Calculated properties

r²SCAN gives Fe3Os2 (R-3m) a D_calc of 14.03 g cm⁻³, a signed distance to the hull of all other phases (positive above) of 146 meV per atom, a cohesive energy of the solid of 5.90 eV atom⁻¹ and a D(EF) of 0.66 per eV per atom.